Computed values

According to HSEsol, the (11-20) face of In5P2AsSb2 in R3m (4.4 Å thick film) has an EA of 3.5 eV. According to WC, the (11-20) face of hexagonal La2O2S (8.0 Å thick film) has an EA of 1.5 eV. Measurements on HfO2 (phase not stated) find an electron affinity of 2.5 eV. At the revPBE level, the (100) face of t-HfO2 (7.1 Å thick film) shows an EA of 2.0 eV. According to HSE06@PBE, a film with its surfaces parallel to the (11-20) planes of AlBN2 (about 7 Å thick, with antimony in place of the outermost nitrogen) has an EA of 3.6 eV. At the PBE+D3 level, a sheet of InAl2GaSe6 in Cm (2 layers) (remark: doubtful) shows an EA of 5.4 eV. At the HSEsol level, a film with its surfaces parallel to the (11-20) planes of InGaNAs (~7 Å thick, indexed on the ordered crystal's axes) (remark: doubtful: this k-mesh is coarse for a metal) shows an EA of 4.5 eV. According to r²SCAN, a film with its surfaces parallel to the (0001) planes of Ge3N4 (about 8 Å thick, with phosphorus in place of the outermost nitrogen) has an EA of 4.7 eV. At the rSCAN level, the (111) surface of PbF2 in Fm-3m (13.8 Å film) shows an EA of 2.3 eV. In experiments on InN (P63mc), the electron affinity is 5.8 eV. At the LDA level, the (11-20) surface of wurtzite InN in P63mc (3.5 Å film) shows an EA of 4.5 eV. According to optB88-vdW, a sheet of WMoS2Se2 in Cm (3 layers) (remark: doubtful) has an EA of 3.7 eV. At the rev-vdW-DF2 level, a sheet of Hf2TiS3Se3 in Cm (2 layers) shows an EA of 5.6 eV. At the r2SCAN+D3(BJ) level, a nanosheet of InGaSSe in R3m (2-layer-thick film) (remark: doubtful) shows an EA of 4.3 eV. According to PBE, the (11-20) surface of Mg2Cd2Se3Te in P3m1 (11.0 Å film) has an EA of 4.0 eV. Experimentally, HgTe (F-43m) has an electron affinity of 5.5 eV. According to PBEsol, the (10-10) face of cinnabar HgTe (10.4 Å thick film) has an EA of 4.5 eV. According to PBEsol, a nanosheet of WMoTe4 in C2/m (number of layers: 1) has an EA of 3.6 eV. Experimentally, La2O3 (P-3m1) has an electron affinity of 1.9 eV. At the RPBE+D3 level, the (0001) face of hexagonal La2O3 in P-3m1 (18.6 Å thick film) shows an EA of 1.4 eV.